First-principles data

compound	functional	remark	Φ_Bn [eV]	Φ_Bp [eV]
orthorhombic NiSi(011) on hexagonal BN(0001)	r2SCAN+rVV10 with HSE06 band edges	this method failed a lab check: a barrier's change between two metals on one substrate	3.06	2.46
hexagonal TaB2(10-11) on zircon TbVO4(110)	r2SCAN+rVV10 with HSE06 band edges	this method failed a lab check: a barrier's change between two metals on one substrate; 4f levels left out	0.42	4.03
Ir2Si/Si(001) Schottky contact, with Ag segregated at the interface	r2SCAN with HSE06 band edges	this method failed its lab check	0.72	0.40
delafossite PtCoO2(0001) on NaCl-type NaI(100)	r2SCAN+rVV10 with HSE06 band edges	this method failed a lab check: a barrier's change between two metals on one substrate	0.97	3.50
YGa6/N-terminated diamond(001) Schottky contact	r2SCAN with HSE06 band edges	this method failed its lab check	3.44	1.85
cubic Ba3SnO(100) on chalcopyrite CaGeN2(001)	r2SCAN+rVV10 with HSE06 band edges	this method failed a lab check: a barrier's change between two metals on one substrate	2.71	1.30
Cr3Ga/CdSe(000-1) Schottky contact	r2SCAN with HSE06 band edges	this method failed its lab check	-0.12	1.54
Pb(100)/1L-MoSe2	r2SCAN+rVV10 with HSE06 band edges	this method failed a lab check: a barrier's change between two contacts, against spectra	0.512	1.293